{"formula": "Sc4CoNi2Cu intermetallic", "sg": "R-3m, #166", "xc": "r2SCAN meta-GGA", "D(EF) [per eV per atom]": 0.51}
{"formula": "P2 Se1 Zr1", "sg": "Pm, #6", "xc": "r2SCAN+rVV10", "D(EF) [per eV per atom]": 0.059}
{"formula": "cesium niobium sulfide CsNb6S8", "sg": "P-3, #147", "xc": "r2SCAN meta-GGA", "D(EF) [per eV per atom]": 0.14}
{"formula": "Sr2Ni2In3", "sg": "C2/m", "xc": "r2SCAN meta-GGA", "D(EF) [per eV per atom]": 0.47}
{"formula": "Li2Pd3B", "sg": "P4332", "xc": "r2SCAN meta-GGA", "D(EF) [per eV per atom]": 0.36}
{"formula": "CaScZn4", "sg": "Pmmm", "xc": "r2SCAN meta-GGA", "D(EF) [per eV per atom]": 0.47}
{"formula": "VMnPd14", "sg": "P4/mmm", "xc": "r2SCAN meta-GGA", "D(EF) [per eV per atom]": 1.01}
{"formula": "La2ScMg6 intermetallic", "sg": "P6/mmm, #191", "xc": "r2SCAN meta-GGA", "D(EF) [per eV per atom]": 0.89}
{"formula": "Nb2Be17 intermetallic", "sg": "R-3m, #166", "xc": "r2SCAN meta-GGA", "D(EF) [per eV per atom]": 0.20}
{"formula": "potassium platinum boride KPt4B4", "sg": "I4/m, #87", "xc": "r2SCAN meta-GGA", "D(EF) [per eV per atom]": 0.31}
{"formula": "NpPd2Si2", "sg": "I4/mmm", "xc": "r2SCAN meta-GGA", "D(EF) [per eV per atom]": 0.56}
{"formula": "C1 Hf1 Sb1 Ti1", "sg": "P-6m2, #187", "xc": "r2SCAN meta-GGA", "D(EF) [per eV per atom]": 0.55}